beta-Ga₂O₃ in C2/m, monoclinic, F interstitial, defect charge -1, conc. 1E20 cm-3, w/o free-carrier scattering, directional avg.; r²SCAN + T-matrix and Boltzmann transport (remark: this method missed its lab check on dopants that give free carriers; the defect's scattering is probably a little low); lattice thermal conductivity at 300 K (free paths limited by boundaries to 20 nm) 5.39 W/(m K); lattice thermal conductivity at 300 K (free paths limited by boundaries to 100 nm) 8.62 W/(m K); lattice thermal conductivity at 300 K (free paths limited by boundaries to 1000 nm) 13.2 W/(m K)
3C-SiC in F4̄3m, cubic, substitutional Au impurity at the C site, charge +3, defect conc. 1E20 cm-3, w/o free-carrier scattering; PBEsol (partly with r²SCAN force constants) + T-matrix and Boltzmann transport (remark: the same calculation in r2SCAN missed its lab check on dopants that give free carriers; the defect's scattering is probably a little low; from a small supercell, whose images affect the defect strongly); lattice thermal conductivity at 300 K (free paths limited by boundaries to 20 nm) 28.5 W/(m K); lattice thermal conductivity at 300 K (free paths limited by boundaries to 100 nm) 62.0 W/(m K); lattice thermal conductivity at 300 K (free paths limited by boundaries to 1000 nm) 102 W/(m K)
alpha-Al₂O₃ in R3̄c, rhombohedral, N interstitial, defect charge -3, conc. 1E20 cm-3, w/o free-carrier scattering, directional avg.; PBEsol (partly with r²SCAN force constants) + T-matrix and Boltzmann transport (remark: the same calculation in r2SCAN missed its lab check on dopants that give free carriers; the defect's scattering is probably a little low); lattice thermal conductivity at 300 K (free paths limited by boundaries to 20 nm) 9.65 W/(m K); lattice thermal conductivity at 300 K (free paths limited by boundaries to 100 nm) 14.9 W/(m K); lattice thermal conductivity at 300 K (free paths limited by boundaries to 1000 nm) 22.2 W/(m K)
c-BN, P interstitial, charge +1, defect conc. 1E20 cm-3, w/o free-carrier scattering; HSE06 (partly with r²SCAN force constants) + T-matrix and Boltzmann transport (remark: the same calculation in r2SCAN missed its lab check on dopants that give free carriers; the defect's scattering is probably a little low); lattice thermal conductivity at 300 K (free paths limited by boundaries to 20 nm) 50.1 W/(m K); lattice thermal conductivity at 300 K (free paths limited by boundaries to 100 nm) 104 W/(m K); lattice thermal conductivity at 300 K (free paths limited by boundaries to 1000 nm) 157 W/(m K)
zinc-blende GaP in F-43m, F on P's site, charge +2, F relaxed off the site, no free-carrier scattering, 1e20 defects/cm³; PBEsol (partly with r²SCAN force constants) + T-matrix and Boltzmann transport (remark: the same calculation in r2SCAN missed its lab check on dopants that give free carriers); lattice thermal conductivity at 300 K (with only the defect's mass change) 93.9 W/(m K)
monoclinic HfO₂ in P2₁/c, monoclinic, substitutional Be impurity at the Hf site, charge state -2, off-site Be (interstitial–vacancy-like), free-carrier scattering neglected, directionally averaged; r²SCAN + T-matrix and Boltzmann transport (remark: this method missed its lab check on dopants that give free carriers; the defect's scattering is probably a little low; the host's anharmonic force constants fit less well than usual); lattice thermal conductivity at 300 K (1e17 defects/cm³) 13.0 W/(m K); lattice thermal conductivity at 300 K (1e18 defects/cm³) 13.0 W/(m K); lattice thermal conductivity at 300 K (1e19 defects/cm³) 12.6 W/(m K); lattice thermal conductivity at 300 K (1e20 defects/cm³) 9.86 W/(m K); lattice thermal conductivity at 300 K (1e21 defects/cm³) 4.69 W/(m K)
MgO, substitutional Nb impurity at the Mg site, neutral charge state, spin magnetic moment 3 μB; PBEsol (partly with r²SCAN force constants) + T-matrix and Boltzmann transport (remark: the same calculation in r2SCAN missed its lab check; leaves out scattering by the defect's spin or reorientation); lattice thermal conductivity at 300 K (1e17 defects/cm³) 54.2 W/(m K); lattice thermal conductivity at 300 K (1e18 defects/cm³) 53.9 W/(m K); lattice thermal conductivity at 300 K (1e19 defects/cm³) 51.6 W/(m K); lattice thermal conductivity at 300 K (1e20 defects/cm³) 40.1 W/(m K); lattice thermal conductivity at 300 K (1e21 defects/cm³) 19.2 W/(m K)
rutile SnO2 in P42/mnm, C on O's site, charge +4, C relaxed off the site, like an interstitial beside a vacancy, no free-carrier scattering, averaged over directions; HSE06 (partly with r²SCAN force constants) + T-matrix and Boltzmann transport (remark: the same calculation in r2SCAN missed its lab check on dopants that give free carriers; the defect's scattering is probably a little low; rough, as a distortion around the defect is nearly unstable); lattice thermal conductivity at 300 K (1e17 defects/cm³) 47.6 W/(m K); lattice thermal conductivity at 300 K (1e18 defects/cm³) 46.3 W/(m K); lattice thermal conductivity at 300 K (1e19 defects/cm³) 38.2 W/(m K); lattice thermal conductivity at 300 K (1e20 defects/cm³) 18.9 W/(m K); lattice thermal conductivity at 300 K (1e21 defects/cm³) 6.08 W/(m K)
ZnO, substitutional Y impurity at the Zn site, defect charge +1, conc. 1E20 cm-3, w/o free-carrier scattering, directional avg.; r²SCAN + T-matrix and Boltzmann transport (remark: this method missed its lab check on dopants that give free carriers; the defect's scattering is probably a little low); lattice thermal conductivity at 300 K (free paths limited by boundaries to 20 nm) 9.56 W/(m K); lattice thermal conductivity at 300 K (free paths limited by boundaries to 100 nm) 16.8 W/(m K); lattice thermal conductivity at 300 K (free paths limited by boundaries to 1000 nm) 24.2 W/(m K)
Si, W substitutional, neutral charge state, spin magnetic moment 2 μB; r²SCAN + T-matrix and Boltzmann transport (remark: this method missed its lab check; leaves out scattering by the defect's spin or reorientation; rough, as it's largely extrapolated to long waves); lattice thermal conductivity at 300 K (1e21 defects/cm³) 16.1 W/(m K)
InAs, substitutional B impurity at the As site, charge state -2, free-carrier scattering neglected; r²SCAN + T-matrix and Boltzmann transport (remark: this method missed its lab check on dopants that give free carriers; the defect's scattering is probably a little low; the host's gap nearly or wholly closes in this functional); lattice thermal conductivity at 300 K (1e17 defects/cm³) 24.2 W/(m K); lattice thermal conductivity at 300 K (1e18 defects/cm³) 24.1 W/(m K); lattice thermal conductivity at 300 K (1e19 defects/cm³) 23.1 W/(m K); lattice thermal conductivity at 300 K (1e20 defects/cm³) 18.0 W/(m K); lattice thermal conductivity at 300 K (1e21 defects/cm³) 9.19 W/(m K)
diamond (C), C vacancy, charge state +2, free-carrier scattering neglected; HSE06 (partly with r²SCAN force constants) + T-matrix and Boltzmann transport (remark: the same calculation in r2SCAN missed its lab check on dopants that give free carriers; from a small supercell, whose images affect the defect strongly; a lower structure may have been missed; this charge state may not be the stable one); lattice thermal conductivity at 300 K (1e17 defects/cm³) 2600 W/(m K); lattice thermal conductivity at 300 K (1e18 defects/cm³) 2440 W/(m K); lattice thermal conductivity at 300 K (1e19 defects/cm³) 1690 W/(m K); lattice thermal conductivity at 300 K (1e20 defects/cm³) 705 W/(m K); lattice thermal conductivity at 300 K (1e21 defects/cm³) 248 W/(m K)